DFT results

zinc-blende GaAs (F-43m), B on Ga's site next to Ga on As's site, charge -1, spin 1/2, about Cs symmetry, nucleus: As with 4 Ga at 2.45 to 2.51 Å, 3.95 Å from the atom with the most spin, mean of 2 alike
functional: hybrid DFT (HSE06)
quadrupole coupling eQVzz/h of ⁷⁵As: 22.8 MHz
field-gradient asymmetry η: 0.64
net spin on the atom (in its Voronoi cell): 0.077 electrons
net s spin on the atom (in its PAW sphere): 0.005 electrons
net p spin on the atom (in its PAW sphere): 0.039 electrons
net d spin on the atom (in its PAW sphere): 0.001 electrons